Compound  Space group  System  Method  Density of states within about 0.4 eV of the Fermi level [states/eV per atom]
Ba2CuO3  Immm  Hf substituting for Ba, 1 in 10  r2SCAN  0.190